When the band of the O-H stretch of weakly hydrogen-bonded OH bonded to Si (one mode per cell) at the reacting site after the step O-SiMe3* + Sn(NMe2)4 → O-Sn(NMe2)3* + SiMe3(NMe2) (earlier: SiMe3(NMe2) binds at O-H and loses NMe2 as HNMe2) on low-cristobalite SiO2(101) (single-silanol coverage: 4.9 nm⁻²) (1.6 nm² per periodic cell) is calculated with rev-vdW-DF2 (remark: the product may have lower forms), the mean length of the stretching bonds is 0.980 Å.